{"compound": "Ir(Me-amd) adsorbed on Si-terminated IrSi(011) (axes b < a < c)", "system": "Me-amd: N,N'-dimethylacetamidinate", "method": "rev-vdW-DF2", "remark": "this method missed its lab check", "formation energy (against Ir(s), CH4(g), NH3(g) and H2(g)) [eV]": 3.29}
{"compound": "gaseous ReCl6", "method": "ωB97M-V//PBE0-D3(BJ)", "remark": "spin-orbit coupling is treated only roughly", "ground-state spin multiplicity": 2}
{"compound": "bare Mo(110) surface", "system": "reaction Hthd → thd* + H* (by O-H scission; Hthd = 2,2,6,6-tetramethyl-3,5-heptanedione (enol)), supercell area of 1.54 nm²", "method": "optB88-vdW//r²SCAN+rVV10", "remark": "r2SCAN+rVV10 missed its lab check on barriers", "activation barrier (from the adsorbed state) [eV]": 0.61, "transition-state energy (relative to the separated reactants) [eV]": -2.12}
{"compound": "gas-phase proton-transfer reaction GaF3 + HCl → GaClF2 + HF", "method": "r²SCAN-D4//ωB97X-D3(BJ)", "remark": "the same calculation in ωB97M-V missed its lab check on activation energies; the saddle lies below the separated products", "activation enthalpy at 298 K (from separated reactants, singlet path) [kJ/mol]": -50.6}
{"compound": "gas-phase dissociation ScMe2(OH) → ScMe2 + OH", "method": "B2GP-PLYP-D3(BJ)//ωB97X-D3(BJ)", "remark": "not checked against measurements", "bond dissociation energy at 0 K [eV]": 5.58}
{"compound": "SiH2(NEt2)2 adsorbed on α-cristobalite SiO2(101) with 4.9 single silanols per nm²", "system": "molecular adsorption, coverage 0.61 nm⁻²", "method": "ωB97M-V//r²SCAN+rVV10", "remark": "the same calculation in r2SCAN+rVV10 missed its lab check", "adsorption energy (negative if bound) [eV]": -1.04}
{"compound": "initially bare (110)-oriented InP after a surface uptake of 6.1 × 10¹⁴ HF/cm²", "system": "removal of one surface atom as InF3(g), cell area 1.47 nm²", "method": "RPBE//r²SCAN+rVV10", "remark": "not checked against measurements; an upper bound", "removal energy (at the easiest site found, with any ligands taken from the surface) [eV]": 3.00}
{"compound": "the gas-phase dissociative electron attachment e⁻ + BH2(CF3) → BH2 + CF3⁻", "method": "r²SCAN-D4//ωB97X-D3(BJ)", "remark": "not checked against measurements", "thermochemical threshold energy at 0 K [eV]": 2.57}
{"compound": "amorphous In-Ga-Zn oxide (In:Ga:Zn = 1:1:2)", "system": "Ga atom (neighbours O at 1.88, 1.89, 1.91 and 2.00 Å; nearest metal Zn at 2.77 Å; 1.77 Å from the defect) with the most spin in its sphere at an O vacancy (charge +1; the missing O was bonded to 2 In and 1 Ga; nearest metals Ga at 1.8 Å, In at 2.2 Å, In at 2.2 Å, Ga at 3.3 Å and Ga at 3.5 Å)", "method": "HSE06 on r²SCAN geometries", "remark": "not checked against measurements; a learned potential made the glass; it may ionize in a larger cell; this method's Ga and In couplings were 30 to 70% too small in two measured radicals; the isotropic part lacks core polarization; this form is never the stable one in HSE06", "isotropic ⁶⁹Ga hyperfine coupling [MHz]": 743, "principal ⁶⁹Ga hyperfine value (smallest in size) [MHz]": 706, "principal ⁶⁹Ga hyperfine value (middle in size) [MHz]": 708, "principal ⁶⁹Ga hyperfine value (largest in size) [MHz]": 814}
{"compound": "H-terminated Si(111) (one H per top Si atom) with 7.8 H per nm² replaced by Br", "system": "removal of one surface atom as SiBr4(g), cell area 1.15 nm²", "method": "HSE06//r²SCAN+rVV10", "remark": "not checked against measurements; an upper bound", "removal energy (at the easiest site found, with any ligands taken from the surface) [eV]": 5.98}
{"compound": "wurtzite AlN", "space_group": "P6_3mc, hexagonal", "system": "substitutional Pd on the Al site, uncharged, 3 unpaired electrons per defect, mean over crystal directions", "method": "PBEsol (partly with r²SCAN force constants) + T-matrix and Boltzmann transport", "remark": "the same calculation in r2SCAN missed its lab check; leaves out scattering by the defect's spin or reorientation", "threshold defect concentration (lowering the lattice thermal conductivity at 300 K by 10%) [cm⁻³]": 2.4e+18, "threshold defect concentration (lowering the lattice thermal conductivity at 300 K by 50%) [cm⁻³]": 5.4e+19}
{"compound": "hydroxylated m-HfO2(001) (7.6 bridging OH/nm²) after adsorption of 7.6 HF/nm²", "system": "reaction HF(g) → HF(surface, split or whole), cell area 1.05 nm²", "method": "r²SCAN+rVV10", "remark": "not checked against measurements; a rebuilt layer, which a real surface needn't reach", "mean reaction energy (from zero up to this coverage) [eV]": -1.54, "mean reaction energy (from 5.7 per nm² up to this coverage) [eV]": -1.31}
{"compound": "H interstitial in amorphous In-Ga-Zn-O (In:Ga:Zn = 1:2:1)", "system": "171-atom model no. 3, E_F = E_CBM, chemical potential from ½H2", "method": "HISS", "remark": "a learned potential made the glass; not checked against measurements; includes a lasting rearrangement of the glass", "formation energy at the most stable site (charge -1, as a hydroxyl beside two trapped electrons) [eV]": 0.26}
{"compound": "short-circuited SrRuO3/PbTiO3/SrRuO3 (001) capacitor with a tetragonal P4mm film and RuO2-terminated electrodes", "system": "t_FE = 17 cation layers, PbO-terminated, film strain ε_xx = ε_yy = -3%, cubic perovskite SrRuO3 strained to the FE lattice, sharp interfaces, single domain, layer index starting at the interface at the tail of P", "method": "r²SCAN+rVV10", "remark": "not checked against measurements", "mean cation Bader charge in cation plane 7 [e]": 1.43, "mean cation Bader charge in cation plane 8 [e]": 2.27, "mean cation Bader charge in cation plane 9 [e]": 1.43, "mean cation Bader charge in cation plane 10 [e]": 2.27, "mean cation Bader charge in cation plane 11 [e]": 1.43, "mean cation Bader charge in cation plane 12 [e]": 2.27}
{"compound": "ReGe2", "space_group": "C2/m", "system": "r2SCAN structure, axes b < c < a", "method": "LAK + Boltzmann transport with a constant mean free path", "remark": "the same calculation in r2SCAN missed its lab check; so anisotropic that a polycrystal's value can lie far from the mean", "apparent carrier density from the size of the mean Hall coefficient at 295 K [×10²² cm⁻³]": 4.64, "Hall mobility at 295 K per nm of mean free path [cm²/(V s)]": 0.317}
{"compound": "bare TiN(100)", "system": "reaction [C5H4N]* + Hf(NMe2)4 → NMe2* + [C5H4N]Hf(NMe2)3* (Hf(NMe2)4 = tetrakis(dimethylamido)hafnium) at a full inhibitor layer of pyridine (bound by pyridine → C5H4N* + ½ H2; 4.5 per nm²), less one molecule per cell,, 1.78 nm² cell, gas at 10 Pa", "method": "transition-state theory on r²SCAN+rVV10", "remark": "not checked against measurements; from a constrained structure, not a true saddle; its electronic state is in doubt; with estimated vibrations", "log10 of the prefactor of the reaction from the adsorbed state in s⁻¹ (250 °C)": 7.8, "log10 of the rate constant of the reaction from the adsorbed state in s⁻¹ (250 °C)": -22.2}